Computed values

C11b Hf<sub>2</sub>Cu, (001)-oriented surface, 5.6 Å film / r2SCAN / density of states N(E) averaged over approximately E<sub>F</sub> ± 0.2 eV: 2.129 states/eV per atom